Simulation summary

Formula; Space group; System; Theory; Remark; Density of states within about 0.2 eV of the Fermi energy [states/eV per atom]
W₆RhPt; P4/mmm, No. 123; (001) biaxial strain, ε = +2%; LAK; -; 0.814
Na₂Au; I4/mcm, No. 140; -; rSCAN; doubtful; 0.306